Calculated properties

pyrite-type RuO2, neutral vacant Ru site (Va_Ru), 24-atom cell, O-rich by r²SCAN (remark: doubtful: it includes the strain energy of another functional's geometry) -> formation enthalpy 1.48 eV